{"formula": "low-density amorphous InGaZnO4 (5.53 g/cm³)", "case": "Zn atom (bonded to 4 O; 3.09 Å from the defect) at an O vacancy holding one H (charge +1; as H on metal; the missing O was bonded to 1 In and 2 Zn; nearest metals Zn at 1.5 Å, Zn at 1.6 Å, In at 2.5 Å, Ga at 2.9 Å and Zn at 3.4 Å)", "xc": "r2SCAN meta-GGA", "remark": "such values missed their lab check; a learned potential made the glass; the sign means little, as η is near 1", "quadrupole coupling C_Q of ⁶⁷Zn [MHz]": -12.2, "field-gradient asymmetry η": 0.94}
{"formula": "substitutional nitrogen impurity (N_O) in amorphous In2O3", "case": "O site with original O–In bond lengths of 2.15, 2.17, 2.20 and 2.33 Å, E_F at the CBM, referenced to ½N2 and ½O2", "xc": "DD-PBE0", "remark": "a learned potential made the glass; not checked against measurements, and a related check on crystals missed; a single hole may be bound too weakly; one site in one model", "formation energy (charge 0) [eV]": 4.61}
{"formula": "hydroxyl-covered m-HfO2(-111) with terminal OH at 2.3/nm², bridging OH at 2.3/nm² and H2O at 2.3/nm²", "case": "O atom (in C2H3O2; bonded to C, and to Hf of the surface) of reacted acetic acid (split into C2H3O2 (on Hf) and H (on O)), at a coverage of 0.76/nm²", "xc": "r2SCAN on r2SCAN+rVV10 geometries", "remark": "other products may be lower", "Bader charge of O (ground state) [e]": -1.26, "Bader charge of O (with the core hole, counting its charge) [e]": -0.74, "adsorbate's gain of Bader electrons with the core hole (which overstates the charge transfer)": 0.20}
{"formula": "loss of one O atom from adsorbed CH3C(CH)O to the N/Ti-terminated TiN(100) surface, leaving CH3CCH* and O*", "xc": "rev-vdW-DF2", "remark": "this method missed its lab check", "activation barrier from the adsorbed reactant [eV]": 1.57}
{"formula": "orthorhombic AlAuCa", "sg": "Pnma, No. 62", "case": "relaxed using the r2SCAN functional, b the shortest axis and c the longest", "xc": "HSE06 hybrid DFT", "ballistic conductance per area (across the (001) plane) [×10¹⁵ S/m²]": 0.360, "ballistic conductance per area (across the (100) plane) [×10¹⁵ S/m²]": 0.305, "ballistic conductance per area (across the (010) plane) [×10¹⁵ S/m²]": 0.403, "ballistic conductance per area (across the (110) plane) [×10¹⁵ S/m²]": 0.387, "ballistic conductance per area (across the (101) plane) [×10¹⁵ S/m²]": 0.345, "ballistic conductance per area (across the (011) plane) [×10¹⁵ S/m²]": 0.413}
{"formula": "β-gallia", "case": "Ti at the Ga position adjacent to a vacancy on the Ga sublattice, charge 0, spin 1, on the Ga site with 4 O at a mean 1.84 Å and the Ga site with 4 O at a mean 1.84 Å, about C2h symmetry, nucleus: O with 2 Ga at 1.98 Å, with the most spin, mean of 2 alike", "xc": "r2SCAN on HSE06 geometries", "quadrupole coupling eQVzz/h of ¹⁷O [MHz]": -14.1, "net spin on the atom (in its Voronoi cell) [electrons]": 0.901}
{"formula": "isolated neutral F–Tl diatomic system", "case": "lowest electronic state found, head-on collision, vs. center-of-mass energy", "xc": "scalar-relativistic LDA", "remark": "not checked against measurements; lacks spin-orbit coupling, which matters here", "distance of closest approach (at 1 eV) [Å]": 1.505, "distance of closest approach (at 3 eV) [Å]": 1.462, "distance of closest approach (at 10 eV) [Å]": 1.357, "distance of closest approach (at 30 eV) [Å]": 1.197, "distance of closest approach (at 100 eV) [Å]": 0.962}
{"formula": "bare rutile TiO2(110)", "xc": "r2SCAN on r2SCAN+rVV10 geometries", "electronic dielectric constant (in the middle of a thin slab, along its normal)": 6.1}